Calculated properties

tetragonal (P42/nmc) Hf0.5Zr0.5O2 with Y on 6.25% of the cation sites and compensating vacancies on 1.56% of the O sites, clamped to the polar phase's (001) plane at +3% biaxial strain, in its own lowest orientation, one quasi-random Hf15Zr15Y2O63 cell | r2SCAN+rVV10 (remark: this method missed its lab check; the tetragonal cell is distorted, and is tetragonal only on average) | energy relative to the polar Pca21 film: 0.7 meV per formula unit
hydroxylated monoclinic HfO2(001), with 7.6 bridging OH per nm², reaction O-H* + InMe3 → O-InMe2* + CH4 (first ligand exchange), cell area 1.06 nm² | transition-state theory on rev-vdW-DF2//r2SCAN+rVV10 (remark: r2SCAN+rVV10 missed its lab check on barriers) | log10 of the rate of crossing the barrier in s⁻¹ (from the gas at 1 Torr, per free site, 300 °C): 4.3 | log10 of the rate of crossing the barrier in s⁻¹ (from the gas at 1 Torr, per free site, 400 °C): 3.6 | log10 of the rate constant of crossing the barrier in s⁻¹ (from the adsorbed state, 100 °C): 7.8 | log10 of the rate constant of crossing the barrier in s⁻¹ (from the adsorbed state, 200 °C): 8.9 | log10 of the rate constant of crossing the barrier in s⁻¹ (from the adsorbed state, 300 °C): 9.7 | log10 of the rate constant of crossing the barrier in s⁻¹ (from the adsorbed state, 400 °C): 10.2
β-phase Ga2O3 (010) facet with a hydroxyl layer of 5.8 terminally bound and 5.8 bridge-bonded OH per nm², S atom (in C2H5S; bonded to C, and to Ga of the surface; accepting an H bond from O) of the adsorbed product of the step OH* + EtSH → SEt* + H2O, coverage 0.73 × 10¹⁴ cm⁻² | r2SCAN+rVV10 (remark: the product may have lower forms) | bond length S-C: 1.83 Å | bond length S-Ga (to the surface): 2.29 Å | hydrogen-bond length from H to its acceptor (accepted from O): 2.24 Å | height above the adsorbate-free surface's top heavy atom: 0.1 Å
non-crystalline In–Ga–Zn oxide with [In]:[Ga]:[Zn] = 1:1:4, H atom (neighbours Zn at 1.76 Å (which has 4 O), Zn at 1.88 Å (5 O); nearest O at 2.26 and 2.57 Å) at interstitial H (charge 0; as H on metal; nearest metals Zn at 1.8 Å, Zn at 1.9 Å, Zn at 2.9 Å, Zn at 2.9 Å and Ga at 3.2 Å) | LAK on r2SCAN geometries (remark: a learned potential made the glass; this form is never the stable one in HSE06) | isotropic ¹H hyperfine coupling: 799 MHz | principal ¹H hyperfine value (smallest in size): 797 MHz | principal ¹H hyperfine value (middle in size): 799 MHz | principal ¹H hyperfine value (largest in size): 800 MHz
α-quartz SiO2(10-10) with 7.6 vicinal silanols per nm², band of the Si-O stretch of OH bonded to Si (mixed with the motion of the slab's own bonds; the higher in wavenumber of 2 such; 5 modes per cell), 1.3 nm² surface cell | GGA-PBEsol (remark: such values missed their lab check in r2SCAN+rVV10) | harmonic wavenumber (intensity-weighted mean): 968 cm-1
ZnInGaO4 (R3m, rhombohedral), tin dopant on a zinc site (Sn_Zn), ordered approximant, 1e20 defects/cc, each with charge +2, excl. free-carrier scattering, directional avg. | HSE06 (partly with r2SCAN force constants) + T-matrix and Boltzmann transport (remark: the same calculation in r2SCAN missed its lab check on dopants that give free carriers; the defect's scattering is probably a little low; the real, disordered material conducts heat much less well) | lattice thermal conductivity at 300 K (with only the defect's force-constant change): 22.9 W/(m K)
an isolated pair of neutral Li and Re atoms, lowest electronic state found, head-on collision, by centre-of-mass energy | scalar-relativistic r2SCAN (remark: not checked against measurements) | distance of closest approach (at 300 eV): 0.534 Å | distance of closest approach (at 1000 eV): 0.3502 Å | distance of closest approach (at 3000 eV): 0.2198 Å
reaction Ir(MeCp)(chd)* → Ir(cyclo[C(CH2)CHCHCHCH])(chd)* + H* on Ir(211), chd: 1,3-cyclohexadiene | harmonic transition-state theory on optB88-vdW//rev-vdW-DF2 (remark: the same calculation in rev-vdW-DF2 missed its lab check on barriers; a pose with a barely broken bond is lower) | log10 of the backward rate constant in s⁻¹ (300 °C, per site at unit coverages): -8.3
OSG (SiCOH) with two methyl groups per three Si atoms (modeled as Si27C18O45H54), reaction Si-O + HCl → Si-Cl + H-O of one molecule with one Si-O bond, for one representative 1.62 Å Si–O bond, attacked Si coordinated by 3 O and 1 C, leaving O by 2 Si, Si–O–Si angle 150° | rev-vdW-DF2 on r2SCAN+rVV10 geometries (remark: not checked against measurements; the glass is a bond-switching model) | energy of the molecule beside the bond before it reacts (relative to the free gas and the empty glass): -0.36 eV
Al3V (I4/mmm), V on Al's site, the 2b Al site, D022 structure | r2SCAN + defect scattering theory (remark: not checked against measurements; only the initial slope, as a whole at.% may add far less; it's magnetic in only some functionals) | residual resistivity in the dilute limit (averaged over directions): 86.7 μΩ cm per at.% | residual resistivity in the dilute limit (along a): 106 μΩ cm per at.% | residual resistivity in the dilute limit (along c): 48.7 μΩ cm per at.%
bare (0001)-oriented cobalt surface, ordered monolayer of the thiol C12H23F3S (R-SH → RS* + ½ H2, R = 12,12,12-trifluorododecyl) | r2SCAN+rVV10 on rev-vdW-DF2 geometries (remark: this kind of calculation missed its lab check) | packing density with the lowest energy per molecule (out of 3.17, 3.81 and 4.76): 3.17 molecules/nm²
diamond-cubic Ge (Fd-3m), interstitial C, charge +1, 1 unpaired electron | HSE (remark: rough, as its electronic state depends on the k-points) | on-site force constant of C (softest direction): 2.7 eV/Å² | on-site force constant of C (intermediate direction): 21.4 eV/Å² | on-site force constant of C (stiffest direction): 23.9 eV/Å²
isolated Cu⁰–Hf⁰ atom pair, most stable electronic state found within the spin-unrestricted approach | scalar-relativistic r2SCAN | net number of unpaired spins (0.8 Å apart): 3 | net number of unpaired spins (0.9 Å apart): 3 | net number of unpaired spins (1 Å apart): 3 | net number of unpaired spins (1.1 Å apart): 3 | net number of unpaired spins (1.2 Å apart): 3 | net number of unpaired spins (1.3 Å apart): 3
the reaction H2* + O* → OH* + H* on Ru(0001) precovered with 7.9 O per nm², 1.02 nm² cell | optB88-vdW//rev-vdW-DF2 (remark: not checked against measurements) | reaction energy (each species adsorbed separately): -0.16 eV
surface reaction CH3O* → HCHO* + H* on the Al-terminated γ-TiAl(110) surface | rev-vdW-DF2 (remark: not checked against measurements) | reaction energy (each species adsorbed separately): -0.17 eV
isolated Sn⁰–Lu⁰ atom pair, lowest electronic state found, positive when Lu carries the partial positive charge | scalar-relativistic r2SCAN | dipole moment (0.4 Å apart): 0.86 D | dipole moment (0.45 Å apart): 0.55 D | dipole moment (0.5 Å apart): 2.33 D | dipole moment (0.6 Å apart): 4.61 D | dipole moment (0.7 Å apart): 4.55 D | dipole moment (0.8 Å apart): 5.19 D
alpha-MoSi2 (I4/mmm), Sb on Mo's site | GGA-PBEsol (remark: not checked against measurements) | relaxation volume: 15.2 Å³ | slope of the formation energy with tensile biaxial strain in the (001) plane: -382 meV/% | slope of the formation energy with tensile strain under uniaxial stress along [100]: -141 meV/%
Ti in place of one Si atom 0.5 Å below the Si/Ti-terminated C54-TiSi2(131) surface, axes chosen so that a < b < c | BEEF-vdW on rescaled rev-vdW-DF2 geometries (remark: the same calculation in rev-vdW-DF2 missed its lab check on pure metals) | substitution energy (Ti taken from solid Ti, Si returned to solid Si): -0.10 eV | segregation energy (from the like site 4.6 Å deep, negative if this site is favored): -0.95 eV
elementary step H2O(ads) + I(ads) → HI(ads) + OH(ads) on the Si-terminated (10-12) surface of TaSi2 | harmonic transition-state theory on optB88-vdW//rev-vdW-DF2 (remark: the same calculation in rev-vdW-DF2 missed its lab check on barriers) | log10 of the backward rate constant in s⁻¹ (300 °C, per site at unit coverages): 9.9
methyl-terminated OSG (SiCOH) with Me/Si ≈ 0.33 (Si30C10O55H30 cell), one Ne atom | transition-state theory on r2SCAN+rVV10 (remark: not checked against measurements; the glass is a bond-switching model; uncertain by an order of magnitude or more; a real film may be far more permeable) | log10 of the permeability in mol/(m s Pa) (dilute gas, 25 °C, median over 5 cells): -15.2 | log10 of the permeability in mol/(m s Pa) (dilute gas, 200 °C, median over 5 cells): -14.5 | log10 of the permeability in mol/(m s Pa) (dilute gas, 400 °C, median over 5 cells): -14.1
transition state in the aqueous oxidation of the Ge-H bond of GeH2(GeH3)-H (a cluster model of germanium) by HO2⁻, 3 further explicit waters, etchant at 1 mol/L, one-step oxidation; at this point: Ge-O forms, H-O forms, Ge-H breaks and O-O breaks | B3LYP-D4/C-PCM | Ge-H distance (bond to the leaving group): 1.663 Å | magnitude of the imaginary frequency: 766 cm-1 | Ge-O distance (forming bond): 2.799 Å | angle between the forming bond and the bond to the leaving group: 15 degrees
single Au atom on free-standing monolayer 1H-WSe2 with one Se of the top layer substituted by O, adatom binding site reached from the lower side | r2SCAN+rVV10 | Bader charge of Au: -0.14 e | Hirshfeld moment of Au: 0.65 μB | net spin moment: 1 μB | shortest Au-Se distance: 2.50 Å
O_S substitutional impurity in free-standing monolayer SnS with a puckered honeycomb lattice | rev-vdW-DF2 (remark: one charge is never the lowest in HSE06 (negative U); such values missed their lab check) | transition level above valence band (0/-1): 1.77 eV | transition level below conduction band (0/-1): -0.27 eV | transition level relative to the vacuum level (0/-1): -3.02 eV
ZrO2 (P4_2/nmc, tetragonal), antimony dopant on a zirconium site (Sb_Zr) | r2SCAN with HSE06 band edges (remark: this method missed its lab check on levels) | zero phonon line (hole capture at charge -1): 3.16 eV | relaxation energy (hole capture at charge -1): 1.09 eV | mean phonon energy (hole capture at charge -1): 56 meV | lower bound on the Huang Rhys factor (hole capture at charge -1): 19.6 | classical barrier to nonradiative capture (hole capture at charge -1): 0.98 eV | emission width at 300 K (hole capture at charge -1): 0.65 eV